Calculated properties

Q: What does PET-OMat-S (machine-learned potential) give for NiPt3Si4 in Pm?
A: The polycrystalline transverse sound velocity is 2.434 km/s and the elastic-constant Debye temperature TD is 333.0 K.

Task: estimate the PBEsol result for TiVO4 in I4_1md.
Answer: polycrystalline transverse sound velocity 4.740 km/s and elastic-constant Debye temperature TD 731.2 K

Task: estimate the PBEsol result for CrPd4Au4 in I4/mmm (remark: not the ground state).
Answer: polycrystalline transverse sound velocity 1.896 km/s and elastic-constant Debye temperature TD 255.2 K

Q: What does PET-OMAD-S (machine-learned potential) give for Sc2Hf3ZrAl6 in Imm2?
A: The polycrystalline transverse sound velocity is 2.862 km/s and the elastic-constant Debye temperature TD is 357.7 K.

Task: estimate the PBEsol result for K4LiCuAsSb in Cm.
Answer: polycrystalline transverse sound velocity 1.797 km/s and elastic-constant Debye temperature TD 190.7 K

Task: estimate the PET-OMAD-S (machine-learned potential) result for Sc6As2SeS3 in C2.
Answer: polycrystalline transverse sound velocity 3.473 km/s and elastic-constant Debye temperature TD 435.4 K

Q: What does PBEsol give for InMnI3 in C2/m (remark: not the ground state)?
A: The polycrystalline transverse sound velocity is 1.027 km/s and the elastic-constant Debye temperature TD is 101.8 K.

Q: What does Stillinger-Weber (force field) give for Cd2Zn4STe2Se3 in Cm?
A: The polycrystalline transverse sound velocity is 2.442 km/s and the elastic-constant Debye temperature TD is 274.6 K.